Within DFT (r2SCAN), La$_4$Lu (Immm) is found to have a volumetric mass density of 6.85 g/cm3, an energy of cohesion of 3.98 eV per atom and a DOS at the Fermi level of 1.46 per eV per atom. SmAgS$_2$ (R$\bar{3}$m) was studied in r2SCAN+rVV10, where its volumetric mass density equals 6.13 g/cm3 and its ΔE vs. competing phases equals 45 meV/atom. Within r2SCAN+rVV10, HgSb$_2$S$_4$ (C2/m) is found to have a volumetric mass density of 4.80 g/cm3 and an energy of cohesion of 2.92 eV per atom. Within r2SCAN+rVV10, Bi$_2$SbSe$_3$ (P$\bar{3}$m1) is found to have a volumetric mass density of 7.27 g/cm3, a ΔE vs. competing phases of 5 meV/atom, an energy of cohesion of 3.03 eV per atom and a DOS at the Fermi level of 0.04 per eV per atom. Ta$_3$B$_4$ (Immm) was studied in DFT (r2SCAN), where its volumetric mass density equals 13.49 g/cm3, its ΔE vs. competing phases equals -6 meV/atom, its energy of cohesion equals 7.77 eV per atom and its DOS at the Fermi level equals 0.24 per eV per atom. In experiments on it, the density is 13.5 g/cm³ (D7b, orthorhombic). Zr$_3$O (R$\bar{3}$c) was studied in DFT (r2SCAN), where its volumetric mass density equals 6.69 g/cm3, its ΔE vs. competing phases equals -13 meV/atom, its energy of cohesion equals 6.50 eV per atom and its DOS at the Fermi level equals 0.34 per eV per atom. ferroselite (FeSe$_2$) was studied in DFT (r2SCAN), where its volumetric mass density equals 7.19 g/cm3 and its energy of cohesion equals 3.54 eV per atom. As measured, it has a density of 7.139 g/cm³ (ferroselite, calculated from measured cell, X-ray). Within DFT-PBEsol, tetragonal PtCaH2 (P4/mmm, #123) is found to have a volumetric mass density of 8.40 g/cm3 and a DOS at the Fermi level of 0.23 per eV per atom. Within r2SCAN+rVV10, Li2Mg2PN (R-3m) is found to have a volumetric mass density of 2.09 g/cm3 and an energy of cohesion of 3.29 eV per atom. Ba2HfS4 (I4/mmm) was studied in r2SCAN+rVV10, where its volumetric mass density equals 5.06 g/cm3 and its energy of cohesion equals 5.61 eV per atom. TaSeS (P3m1) was studied in DFT (r2SCAN), where its volumetric mass density equals 7.42 g/cm3, its ΔE vs. competing phases equals 31 meV/atom, its energy of cohesion equals 5.52 eV per atom and its DOS at the Fermi level equals 0.54 per eV per atom. Within r2SCAN+rVV10, RbSnI$_3$ (R3c) is found to have a volumetric mass density of 4.31 g/cm3, a ΔE vs. competing phases of 39 meV/atom and an energy of cohesion of 2.72 eV per atom. La2URu3 (P63/mmc) was studied in DFT (r2SCAN), where its volumetric mass density equals 10.80 g/cm3, its energy of cohesion equals 5.83 eV per atom and its DOS at the Fermi level equals 0.356 per eV per atom. Within DFT (r2SCAN), La3Au (Cmcm) is found to have a volumetric mass density of 7.92 g/cm3, a ΔE vs. competing phases of 13 meV/atom, an energy of cohesion of 4.26 eV per atom and a DOS at the Fermi level of 1.06 per eV per atom. Within DFT (r2SCAN), SrPd$_2$Cd$_2$ (P4/nmm) is found to have a volumetric mass density of 7.60 g/cm3, a ΔE vs. competing phases of 43 meV/atom, an energy of cohesion of 2.92 eV per atom and a DOS at the Fermi level of 0.37 per eV per atom. Within DFT (r2SCAN), IrSbAs (P2$_1$/c) is found to have a volumetric mass density of 10.76 g/cm3, a ΔE vs. competing phases of 108 meV/atom and an energy of cohesion of 4.60 eV per atom. In the lab, it shows a density of 11.04 g/cm³ (arsenopyrite, 298 K).